Computed values

| Crystal | Symmetry | Functional | Result |
|---|---|---|---|
| Ca₂CoWO₆ | C2/m | DFT-HSE06 | maximum absolute site-projected moment within Co spheres 2.62 Bohr magnetons |
| Zr₂CoPt | Amm2 | DFT-r2SCAN | PDOS(E_F) of zirconium 4d orbitals per eV per atom of Zr 0.79; PDOS(E_F) of cobalt 3d orbitals per eV per atom of Co 0.42; PDOS(E_F) of platinum 5d orbitals per eV per atom of Pt 0.13 |